Computed values

HSE gives 4H-carborundum (P63mc) a calculated lowest direct band-gap energy E_dir of 4.413 eV and a hole effective mass (harmonic mean over directions) of 0.583 m₀. In the lab, it shows a hole mass of 1 m_e (4H, 300 K). In the lab, SiC (cubic, F-43m) shows a smallest direct gap of 6.0 eV (300 K).
DFT-LDA predicts that WMo2NbO8 (P2/m) (remark: doubtful: it includes the strain energy of another functional's geometry) has an enthalpy of formation of -2.5 eV atom⁻¹.